Computed values

According to r2SCAN shifted to the HSE06 gap + SOC, CaNa2I2Br2 (C2/m) has a direct-transition absorption onset at α = 1 × 10⁴ cm⁻¹ of 4.43 eV, a computed absorption threshold measured from the band-gap energy of 0.42 eV, a direct-transition absorption onset at α = 10 × 10⁴ cm⁻¹ of 5.15 eV, a 589 nm absorption coefficient due to k-conserving transitions of 0.00 per μm and an ideal solar cell efficiency for a 0.5 μm thick absorber with direct absorption only of 0.0 %.

According to r2SCAN+rVV10, EuPSe3 (P21/c) has an E_above_hull of 0.0 meV atom⁻¹, a cohesive energy (E_coh) of 3.92 eV/atom and a mass per unit volume of 5.41 g/cm³.